Calculated properties

According to rev-vdW-DF2, the band of the O-H stretch of hydrogen-bonded OH bonded to Si (the lower in wavenumber of 2 such; 7 modes per cell) on α-quartz SiO2(0001) with 9.7 geminal silanols per nm² (1.4 nm² surface cell) has a mean length of the bonds involved in the stretch of 0.992 Å.

According to scalar-relativistic LDA, the F–Cd pair (neutral atoms, isolated) (lowest state found, impact parameter b = 0, vs. E_cm) (remark: not checked against measurements) has a distance of closest approach r_0 at E = 1 eV of 1.510 Å, a distance of closest approach r_0 at E = 3 eV of 1.451 Å, a distance of closest approach r_0 at E = 10 eV of 1.324 Å, a distance of closest approach r_0 at E = 30 eV of 1.148 Å, a distance of closest approach r_0 at E = 100 eV of 0.907 Å and a distance of closest approach r_0 at E = 300 eV of 0.684 Å.

According to harmonic transition-state theory on RPBE//rev-vdW-DF2, (CH3)3CNH2* → (CH3)3CNH* + H* on N/Ti-terminated TiN(100) has a base-10 logarithm of the forward reaction rate constant in s⁻¹ at 200 °C of 2.0, a base-10 logarithm of the forward reaction rate constant in s⁻¹ at 300 °C of 3.8, a base-10 logarithm of the forward reaction rate constant in s⁻¹ at 400 °C of 5.1, a log10(k_rev/s⁻¹) at 300 °C, per site at unit coverages of 7.6 and a log₁₀ of the surface reaction probability per collision from the gas phase at 300 °C of -13.1.

At the r2SCAN+rVV10 level, Y_ad on free-standing ML 2H-MoS2 (remark: the same atoms are lower as another defect; such values missed their lab check) shows a donor level (0/1+) above E_v of 1.19 eV, a donor ionization energy (0/1+) of 0.58 eV, an ε(+1/0) vs. vacuum of -4.97 eV, an acceptor ionization energy (1-/0) of 2.02 eV, an acceptor level (1-/0) below E_c of -0.26 eV and an ε(0/-1) vs. vacuum of -4.14 eV.

At the ωB97X-D3(BJ) level, gaseous CH3CCl3⁻ (doublet, in loosely held pieces, anion of: 1,1,1-trichloroethane) shows a Hirshfeld q_min(Cl) of -0.85 e, a Hirshfeld charge of the most positive chlorine atom of -0.03 e, a lowest Hirshfeld atomic spin density among the Cl atoms of 0.00 and a highest chlorine atomic spin population (Hirshfeld) of 0.14.

According to scalar-relativistic CCSD(T), the Cl–Rb pair (neutral atoms, isolated) (lowest-lying state found, measured from the free-atom dissociation limit) (remark: not checked against measurements) has an interaction energy at a separation of 1.5 Å of 20.61 eV, an interaction energy at a separation of 1.6 Å of 14.08 eV, an interaction energy at a separation of 1.8 Å of 5.269 eV, an interaction energy at a separation of 2 Å of 0.355 eV and an interaction energy at a separation of 2.2 Å of -2.253 eV.

At the ωB97X-D3(BJ) level, gaseous Hf(NMe2)2(OEt)⁻ (singlet, anion of: bis(dimethylamido)(ethoxo)hafnium) shows a distance from the Hf centre to the nearest ligand N atom of 2.077 Å, a longest center-to-ligand Hf–N distance of 2.088 Å, a Hf-O internuclear distance of 1.958 Å, a nitrogen–hafnium–nitrogen angle of 107 deg, a smallest ∠(N–Hf–O) of 113 deg and a widest angle at hafnium between Hf–N and Hf–O bonds of 138 deg.

At the r2SCAN-D4//PBE0-D3(BJ) level, the gas-phase reaction AlH3(NMe3) → AlH3 + NMe3 (remark: this method missed its lab check) shows an enthalpy of bond dissociation at 298 K of 139.1 kJ/mol.

At the HSE06 on r2SCAN geometries level, an O atom (bonded to 2 In, 1 Ga and 1 Zn; 2.71 Å from the defect) at an O vacancy holding one H (charge -1; as H on metal; the missing O was bonded to 1 In, 1 Ga and 1 Zn; nearest metals Zn at 2.0 Å, In at 2.1 Å, Ga at 2.2 Å, Ga at 2.6 Å and Ga at 2.9 Å) in non-crystalline InGaZnO4 (remark: such values missed their lab check; a learned potential made the glass; it may ionize in a larger cell; metals trap two of the electrons, and in HSE06 such forms are almost never as stable as charge +1) shows a C_Q (e²qQ/h) of ¹⁷O of -1.88 MHz.

According to r2SCAN-D4//ωB97X-D3(BJ), the gas-phase dissociative electron attachment e⁻ + SiF(OMe) → SiF + OCH3⁻ (remark: not checked against measurements) has a thermochemical threshold E_th(0 K) of 3.35 eV.

At the r2SCAN-D4//ωB97X-D3(BJ) level, the product complex for the gas-phase ligand-exchange reaction BCl3 + AlH(CH3)2 → BHCl2 + Al(CH3)2Cl (spin singlet) (remark: not checked against measurements) shows a H(298 K) − ΣH(free reactants, 298 K) of -149.5 kJ/mol.

According to rev-vdW-DF2, acac adsorbed on Al/Rh-terminated RhAl(110) (acac: acetylacetonate) has a net atoms-in-molecules (AIM) charge of the adsorbate of -1.28 e, a change in work function due to adsorption of one adsorbate per 1.01 nm² of -0.88 eV and a maximum harmonic vibrational wavenumber of the adsorbate of 3049 cm-1.

At the DFT (r2SCAN) level, a S-on-Ni substitution in NiSi (Pnma, no. 62) (remark: not checked against measurements) shows a defect formation energy relative to the lowest-energy S site at the Ni-rich limit where a native defect becomes spontaneous of 3.73 eV, a defect formation energy relative to the lowest-energy S site at the Si-rich limit where a native defect becomes spontaneous of 0.00 eV and a relative formation energy of S (most stable site = 0) at chemical potentials midway between the two limits of 1.62 eV.

According to rev-vdW-DF2, CH2CHCH2* → CH2CHCH* + H* on Al/Ir-terminated IrAl(110) has a length of the breaking C-H bond in the transition state of 1.45 Å, a TS imaginary mode frequency with a frozen slab (absolute value) of 703 cm-1, a net atomic Bader charges summed over the adsorbate in the transition state of -0.45 e and a ZPE difference between transition state and initial state of -0.16 eV.

At the rev-vdW-DF2 level, the dissociation of adsorbed CCHCHCHC into adsorbed CCHCCHC and H on Ni(111) (remark: not checked against measurements) shows an energy change of the surface reaction, each species adsorbed on its own of 0.67 eV.

According to rev-vdW-DF2 with HSE06 band edges, F on Se's site in monoclinic As2Se3 (P21/c) (on the 4e site with 2 As neighbours at a mean 2.41 Å, with the pure elements as reservoirs) (remark: not checked against measurements) has a midgap formation energy of -1.70 eV and an equilibrium charge state for a mid-gap Fermi level of 1 e.